Computed values

crystal, space group, system, functional, remark, result
SrBiBS4, C2/m, -1.2% biaxial strain in the (100) plane, r2SCAN, -, "strain energy E_s 1.744 meV atom⁻¹; average in-plane normal stress (+ tensile, − compressive) -1.007 GPa"
beta-GaS, -, -0.75% uniaxial strain along [0001], rev-vdW-DF2, -, strain energy E_s 0.261 meV atom⁻¹; σ_uniaxial (tensile > 0) -0.244 GPa
rhombohedral Al1 As3 Ga4 Sb2, "R3m, rhombohedral", "+2.4% biaxial strain in the (10-10) plane, other dimensions held", PBEsol, -, "strain energy E_s 12.12 meV atom⁻¹; average in-plane normal stress (+ tensile, − compressive) 3.128 GPa"
hexagonal C1 F1 O3 Rb1 Sr1, "P6̄m2, hexagonal", +1% biaxial strain in the (10-10) plane, r²SCAN+D3(BJ)-ATM, -, "strain energy E_s 1.038 meV atom⁻¹; average in-plane normal stress (+ tensile, − compressive) 0.988 GPa"
gamma-WO₃, -, -2% uniaxial strain along [100], PBEsol, -, strain energy E_s 0.500 meV atom⁻¹; σ_uniaxial (tensile > 0) -0.373 GPa
tetragonal Pb1 Se2, "I4/mcm, tetragonal", "+1.5% biaxial strain in the (001) plane, other dimensions held", GFN1-xTB (tight binding), -, "strain energy E_s 7.756 meV atom⁻¹; average in-plane normal stress (+ tensile, − compressive) 3.465 GPa"
delafossite CuGaO₂, "R3̄m, rhombohedral", -0.8% uniaxial strain along [0001], LDA, -, strain energy E_s 1.005 meV atom⁻¹; σ_uniaxial (tensile > 0) -3.797 GPa
orthorhombic Si1 Sn1, "Fmmm, orthorhombic", +0.8% biaxial strain in the (010) plane, GFN1-xTB (tight binding), doubtful: it relaxed to a cell whose proportions differ from the given one's by over 8%, "strain energy E_s 0.892 meV atom⁻¹; average in-plane normal stress (+ tensile, − compressive) 0.553 GPa"
orthorhombic Be1 Cd1 S1 Se1, "Pmn2₁, orthorhombic", "+2.4% biaxial strain in the (001) plane, other dimensions held", PBEsol, -, "strain energy E_s 11.51 meV atom⁻¹; average in-plane normal stress (+ tensile, − compressive) 3.586 GPa"
Al2B3N5, Imm2, +1% biaxial strain in the (001) plane, r2SCAN, -, "strain energy E_s 2.332 meV atom⁻¹; average in-plane normal stress (+ tensile, − compressive) 5.285 GPa"
rhombohedral Ta4 Ti1, "R3̄m, rhombohedral", "-3.6% biaxial strain in the (0001) plane, other dimensions held", EAM (force field), -, "strain energy E_s 63.09 meV atom⁻¹; average in-plane normal stress (+ tensile, − compressive) -17.14 GPa"
half-Heusler ZrRhBi, -, +1% biaxial strain in the (001) plane, SCAN, -, "strain energy E_s 3.379 meV atom⁻¹; average in-plane normal stress (+ tensile, − compressive) 2.421 GPa"